[DFT (PBEsol)] BaFe₂O₄ (No. 182): net magnetization = 0.00 μ_B/atom
[PET-OMAD-S (machine-learned potential)] Ir₂TiZn (No. 225), (111)-plane biaxial strain: -2.4%: lowest zone-centre optic mode frequency (negative when imaginary) = 167.8 cm^-1